Simulation summary

Formula	Space group	System	Method	Remark	Result
manganese cluster (n = 6) on a monolayer WS2 support	-	energetically best arrangement flat on the substrate	r2SCAN+rVV10	the flat form isn't level	shortest Mn-Mn distance in the cluster 2.67 angstrom; distance to the nearest surface S atom 2.41 angstrom; cluster charge by Bader (QTAIM) partitioning 2.23 e; total Hirshfeld spin moment of the cluster 0.2 Bohr magnetons; E_adh, frozen free-cluster reference (positive = bound) 3.55 eV
(001) NbAl3 surface	I4/mmm, #139	outer planes as cut: Al2/AlNb/Al2/AlNb at depths of 0.0/2.2/4.3/6.5 Å, axes: 3.8 × 3.8 × 8.6 Å	r2SCAN+rVV10//rev-vdW-DF2	not checked against measurements	E_vac − EF 4.3 eV
Ta2O5 in non-crystalline form	-	one H2O molecule, diffusion bottleneck of a single cell, in an Ta5O5 ring, centered 1.7 Å from the closest atom of the guest-free glass, closest contact d(H–O) = 1.77 Å	rev-vdW-DF2 on r2SCAN+rVV10 geometries	not checked against measurements; a learned potential made the glass; for the intact gas, which may also react with the glass; a lower path may be missing	bottleneck energy of the easiest permeation path through the glass, relative to the permeant in vacuum 1.14 eV; diffusion activation energy ED (maximum along the most favourable pathway through the glass, measured from the most stable site) 2.12 eV
phosphorus-doped SiGe (F-43m) with a dopant concentration of 8.7×10²⁰ atoms/cm³ (3.7% of the silicon replaced)	-	ordered-alloy model without spin-orbit coupling, periodic arrangement of neutral dopant atoms, undoped bulk r2SCAN cell dimensions	LAK on r2SCAN geometries	the same calculation in HSE06 missed its lab check	calculated Δ(EC − EV) on doping for the host-like band edges 0.003 eV
the Σ29 (423)[11-2] symmetric tilt grain boundary in bcc W	-	-	DFT (PBEsol)	the same calculation in r2SCAN missed its lab check	γGB 2.580 J/m2
amorphous In-Ga-Zn oxide (In:Ga:Zn = 10:1:1)	-	In atom (bonded to 5 O; 3.51 Å from the defect) (the lower in shift of 2 such) at interstitial H (charge +1; as a hydroxyl; nearest metals In at 2.5 Å, In at 2.7 Å, Zn at 2.7 Å, In at 2.9 Å and In at 3.1 Å)	DFT (r2SCAN)	not checked against measurements; a learned potential made the glass; without the cell's charged background, about 0.2 eV higher per unit of positive charge; with the core hole its sign may differ	ΔEB(In 1s, initial state) with respect to the pristine-film In average -0.07 eV; initial-state In 1s core-level binding energy shift relative to the same atom in the defect-free structure 0.11 eV
gaseous MgCl(SH)	-	name: chloro(sulfanyl)magnesium	ωB97M-V//ωB97X-D3(BJ)	-	S(3p) character of the hole left by vertical ionisation 98 %; root-mean-square (RMS) radius of the orbital from which the electron is removed in vertical ionization 1.3 angstrom
gaseous CI2	-	name: diiodomethylene	ωB97X-D3(BJ)	-	harmonic vibrational wavenumber (mode 1 of 3, in increasing order) 132 1/cm; harmonic vibrational wavenumber (mode 2 of 3, in increasing order) 514 1/cm; harmonic vibrational wavenumber (mode 3 of 3, in increasing order) 669 1/cm
SiH3(NiPr2) adsorbed on TiN(111) terminated by a NH monolayer that continues the N sublattice	-	not dissociated, surface concentration 1.08E14 cm-2	r2SCAN+rVV10	an idealized termination	Q_Bader(adsorbate), net -0.01 e; change in surface work function due to the adsorbate 0.50 eV
amorphous gallium-zinc oxide (1:1 Ga:Zn)	-	O atom (neighbours Ga at 1.83 Å (which has 4 O), Zn at 2.07 Å (4 O), Zn at 2.07 Å (4 O), Zn at 2.08 Å (3 O); 3.25 Å from the defect) at an O vacancy (charge +1; the missing O was bonded to 2 Ga and 1 Zn; nearest metals Ga at 1.5 Å, Ga at 2.0 Å, Zn at 2.1 Å, Ga at 3.3 Å and Ga at 3.4 Å)	HSE06 on r2SCAN geometries	a learned potential made the glass; this form is never the stable one in HSE06	s-projected atomic spin population (PAW sphere) 0.004 electrons; atomic p spin population (PAW sphere) 0.048 electrons
gaseous SnCl3(SMe)⁻	-	doublet, anion of: trichloro(methanethiolato)tin	ωB97X-D3(BJ)	-	largest chlorine–tin–sulfur bond angle 101 deg
single Rh adatom at an A step (with a square microfacet) of Ir(111)	-	-	DFT (PBEsol)	-	relative energy of the lower-edge step site (terrace = 0) -1.513 eV
free-standing 2H-phase MoTe2 monolayer with one Te atom replaced by CO	-	-	dielectric-dependent range-separated hybrid r2SCAN	-	q at EF = E_VBM + Eg/2 0.00 e; highest thermodynamically stable charge state 1 e; stable charge state, min. -1 e
rutile SnO2	-	As interstitial	hybrid DFT (HSE06)	the guest may have taken a host atom's site	nearest-neighbour As–O distance, charge state +3 1.74 angstrom
gaseous germanium tetraiodide (GeI4)	-	I atom (bonded to Ge; one of 4 alike), molecule in vacuo	HSE06 ΔSCF on r2SCAN+rVV10 geometries	-	I 3d5/2 BE (vs. E_vac, one-point calibration to experiment) 626.44 eV; I 3d5/2 binding energy shift relative to I bonded to H in gas-phase HI -1.12 eV
isolated neutral He–Cl atom pair	-	lowest-energy electronic state found	scalar-relativistic r2SCAN	-	highest occupied molecular orbital energy at a separation of 1.2 Å -4.56 eV; highest occupied molecular orbital energy at a separation of 1.3 Å -5.66 eV; highest occupied molecular orbital energy at a separation of 1.4 Å -6.65 eV; highest occupied molecular orbital energy at a separation of 1.5 Å -7.50 eV; highest occupied molecular orbital energy at a separation of 1.6 Å -8.19 eV; highest occupied molecular orbital energy at a separation of 1.8 Å -8.25 eV
bixbyite In2O3	-	Ca on the In site, charge 0, spin 1/2, on the In site with 6 O at a mean 2.18 Å, about C1 symmetry, nucleus: In with 6 O at 2.13 to 2.20 Å, 2.16 Å from the atom with the most spin	hybrid DFT (HSE06)	a lower, rearranged state exists; the isotropic part lacks core polarization	A(¹¹⁵In) principal value (smallest in magnitude) -136 MHz; indium-115 hyperfine tensor eigenvalue with the second-largest absolute value -138 MHz; principal ¹¹⁵In hyperfine coupling constant of largest magnitude -147 MHz
amorphous oxide with a metal composition of In:Ga:Zn = 4:2:3	-	In atom (bonded to 5 O at 2.06 to 2.26 Å), pristine, quenched model 3	r2SCAN with semicore states	such values missed their lab check, which had only other elements; a learned potential made the glass	¹¹⁵In quadrupole coupling C_Q (eQV_zz/h) -222 MHz
amorphous oxide with a metal composition of In:Ga:Zn = 1:1:4	-	Zn atom (bonded to 3 O; to 4 O without the defect; 2.54 Å from the defect) at an O vacancy holding one H (charge -1; as H on metal; the missing O was bonded to 1 Ga and 2 Zn; nearest metals Ga at 1.9 Å, Zn at 2.0 Å, Zn at 2.5 Å, Zn at 3.5 Å and Zn at 3.6 Å)	LAK on r2SCAN geometries	such values missed their lab check; a learned potential made the glass; metals trap two of the electrons, and in HSE06 such forms are almost never as stable as charge +1; includes a lasting rearrangement of the glass	C_Q(⁶⁷Zn) 50.4 MHz
bond scission of adsorbed NC(O)O that gives NCO* and O* on copper (111)	-	-	harmonic transition-state theory on r2SCAN+rVV10//rev-vdW-DF2	the same calculation in rev-vdW-DF2 missed its lab check on barriers	200 °C forward rate constant, log10(k/s⁻¹) 11.6; 300 °C forward rate constant, log10(k/s⁻¹) 11.8; 400 °C forward rate constant, log10(k/s⁻¹) 12.0; log10(k_rev/s⁻¹) at 300 °C, per site at unit coverages 2.1
anatase TiO2 (001) (bulk I41/amd, free-standing slab, 6 cation layers)	-	2 by 2 cell, each surface having taken up 6 H2O for every 57 Å²	PBEsol on r2SCAN+rVV10 geometries	the same calculation in r2SCAN+rVV10 missed its lab check	surface energy γ (mean of both faces, relative to the crystal and free H2O at 0 K) -0.5 J/m2; E_ads per H2O on the clean slab (negative if exothermic) -0.972 eV
gaseous Cu(hfac)2	-	10 Pa in 100 Pa of N2, hfac: hexafluoroacetylacetonate	unimolecular rate theory on PBE0-D3(BJ)	the same calculation in ωB97M-V missed its lab check on main-group rates	log10 of an upper bound on the total one-step unimolecular decomposition rate in s⁻¹ at 100 °C -21.0; log10 of an upper bound on the total one-step unimolecular decomposition rate in s⁻¹ at 200 °C -12.3; log10 of an upper bound on the total one-step unimolecular decomposition rate in s⁻¹ at 300 °C -6.5; log10 of an upper bound on the total one-step unimolecular decomposition rate in s⁻¹ at 400 °C -2.4; temperature at which the upper bound on the total single-step unimolecular decomposition rate constant reaches 0.01 s⁻¹ 410 °C
Si(111) with one chemisorbed hydrogen atom on every atop site	-	recoil ejection of SiH from the surface, single 8.74 eV recoil event, entire SiH fragment knocked perpendicularly away from the surface, initially held by 3 Si–Si bonds with its Si atom 1.50 Å lower than the highest atom, lateral cell area 1.15 nm², 0 K	r2SCAN molecular dynamics	-	outward z-displacement of SiH at time 110.43 fs 3.51 angstrom
Al3Sc	Pm-3m, #221	free-standing (100) nanofilm (thickness 1.02 nm), conduction along [011] at 300 K, ordered array of 6 nitrogen adatoms per nm² on the upper face of 5 atomic layers ending in aluminum on both sides	DFT (r2SCAN)	not checked against measurements	ballistic conductance normalised to width 5.41 G₀/nm; G_ballistic/A 0.411 ×10¹⁵ S/m²; ratio of ballistic conductance per cross-sectional area to that of the bulk 0.718; conductivity ratio σ/σ_bulk assuming equal, constant relaxation times 0.547; ballistic conductance normalized to the clean-film value in the same crystallographic direction 0.780